{"compound": "F-decorated O vacancy near the interface of amorphous HfO2 on amorphous In3GaZn2O8", "system": "depth in a-In3GaZn2O8 = 1.2 Å, relative to interface 1", "method": "r2SCAN", "remark": "one site in one model; shallow levels aren't counted", "lowest-formation-energy charge state across the whole amorphous In3GaZn2O8 band gap [e]": 1}
{"compound": "substitutional tin (Sn_In) with additional hydrogen near the a-Al2O3/a-In3GaZn2O8 heterointerface", "system": "depth in a-In3GaZn2O8 = 2.4 Å, relative to interface 1", "method": "HISS", "remark": "one site in one model; shallow levels aren't counted", "lowest-formation-energy charge state across the whole amorphous In3GaZn2O8 band gap [e]": 2}